rock-salt EuTe
functional: PBEsol
remark: the same as its TO mode, since it is a metal in this method
long-wavelength LO phonon frequency ωLO: 123 cm-1
experiment: EuTe (phase not stated): zone-centre LO phonon = 145 cm⁻¹ (1.8 K, resonant Raman scattering)

bismuthinite (Bi2S3)
functional: vdW-DF3-opt2
formation energy: -0.43 eV per atom
experiment: formation enthalpy = -143.1 kJ/mol (orthorhombic, 298 K)